Computed values

NH2-, OH- and NH-terminated amorphous Si2N2O (1.7, 3.4 and 3.4 per nm², respectively), O atom (in O4Ru; bonded to Ru) of reacted RuO4 (turned into H2NO4Ru (with NH2 from the slab, on Si)), at a coverage of 0.85/nm²; r2SCAN+rVV10 (remark: one small patch, and a learned potential made the glass; the surface is metastable, as it has a lower form; other products may be lower); bond length O-Ru 1.66 Å; height above the adsorbate-free surface's top heavy atom 2.0 Å